Computed values

4H-GaN in P63mc by r2SCAN -> mass density 6.11 g cm⁻³, energy relative to competing phases -642 meV/atom, cohesive energy 4.46 eV/atom [observed: GaN (wurtzite, P63mc): density 6.095 g/cm³ (300 K), cohesive energy 203 kcal/mol]